* orthorhombic germanium selenide, N(Se): r²SCAN+rVV10 d_min(N–Ge), q = 0 1.91 Å, N off-site displacement, q = 0 0.53 Å, d_min(N–Ge), q = -1 1.92 Å, N off-site displacement, q = -1 0.51 Å